First-principles data

formula, symmetry, method, volume per atom [Å3/atom]
C2NbTa, P-6m2, HSE06, 12.9